{"formula": "YBiO4", "sg": "P2/c", "case": "interstitial O, in equilibrium with the phases into which the crystal would decompose", "xc": "r²SCAN with HSE06 band edges", "defect formation energy at mid-gap [eV]": 1.51}
{"formula": "Pb2Te3", "sg": "C2/c", "case": "vacancy on the Te sublattice, 8f (0.17, 0.4, 0.43), growth conditions giving the lowest defect formation energy", "xc": "r²SCAN+rVV10 with HSE06 band edges", "remark": "further charges may be stable", "defect formation energy at mid-gap [eV]": 0.55}
{"formula": "CdGa4Sb4Se", "sg": "R3m", "case": "vacancy on the Cd sublattice, in the growth limit that most favours this defect", "xc": "r²SCAN+rVV10 with HSE06 band edges", "defect formation energy at mid-gap [eV]": 0.78}
{"formula": "Sr3Al3Ge2SbO14", "sg": "P321", "case": "Sr-site Li, in the growth limit that most favours this defect", "xc": "r²SCAN with HSE06 band edges", "remark": "further charges may be stable", "defect formation energy at mid-gap [eV]": 1.25}
{"formula": "ordered GaAs0.75P0.25", "sg": "P-43m", "case": "P self-interstitial, in the growth limit that most favours this defect", "xc": "r²SCAN with HSE06 band edges", "defect formation energy at mid-gap [eV]": 3.44}
{"formula": "PKU-5 (Al4B6O15)", "case": "Be on B's site, site 9b at 0.18 0.04 0.31, in the growth that favours it most", "xc": "r²SCAN with HSE06 band edges", "remark": "further charges may be stable", "defect formation energy at mid-gap [eV]": 0.39}
{"formula": "okayamalite (Ca2SiB2O7)", "case": "Ca-site La, in the growth limit that most favours this defect", "xc": "r²SCAN with HSE06 band edges", "defect formation energy at mid-gap [eV]": 0.56}
{"formula": "ordered Ga0.5Al0.5N", "sg": "P3m1", "case": "Ga antisite on the Al site, in the growth limit that most favours this defect", "xc": "r²SCAN with HSE06 band edges", "defect formation energy at mid-gap [eV]": 0.05}
{"formula": "sulvanite-type Cu3VTe4", "sg": "P-43m", "case": "Te-site I, in the growth limit that most favours this defect", "xc": "r²SCAN+rVV10 with HSE06 band edges", "remark": "further charges may be stable", "defect formation energy at mid-gap [eV]": 1.27}
{"formula": "Cu2CdGeTe2Se2", "sg": "C2", "case": "vacancy on the Se sublattice, in the growth limit that most favours this defect", "xc": "r²SCAN+rVV10 with HSE06 band edges", "remark": "further charges may be stable", "defect formation energy at mid-gap [eV]": 1.53}
{"formula": "Ag2Al2TeSe3", "sg": "C2", "case": "Se antisite on the Al site, in the growth limit that most favours this defect", "xc": "r²SCAN+rVV10 with HSE06 band edges", "remark": "further charges may be stable", "defect formation energy at mid-gap [eV]": 2.46}
{"formula": "K2AuP", "sg": "Cmcm", "case": "K-site Ba, in the growth limit that most favours this defect", "xc": "r²SCAN+rVV10 with HSE06 band edges", "defect formation energy at mid-gap [eV]": 0.21}
{"formula": "Y3Au3Bi4", "sg": "I-43d", "case": "vacancy on the Au sublattice, in the growth limit that most favours this defect", "xc": "r²SCAN+rVV10 with HSE06 band edges", "defect formation energy at mid-gap [eV]": 0.56}
{"formula": "Mg2Al2Se5", "sg": "P-3m1", "case": "Mg antisite on the Al site, in the growth limit that most favours this defect", "xc": "r²SCAN+rVV10 with HSE06 band edges", "remark": "further charges may be stable", "defect formation energy at mid-gap [eV]": -0.33}
{"formula": "ThNBr", "sg": "P4/nmm", "case": "Br-site O, in the growth limit that most favours this defect", "xc": "r²SCAN+rVV10 with HSE06 band edges", "defect formation energy at mid-gap [eV]": 2.32}
{"formula": "rock salt SrSe", "sg": "Fm-3m", "case": "Se-site O, in the growth limit that most favours this defect", "xc": "r²SCAN+rVV10 with HSE06 band edges", "defect formation energy at mid-gap [eV]": 1.38}